Within r2SCAN, P diffusion along the [1-100] symmetric tilt boundary with a (11-22) boundary plane in hcp Ru (remark: this method missed its lab check) is found to have a segregation energy from its most stable site in bulk Ru (negative if bound) of -0.64 eV.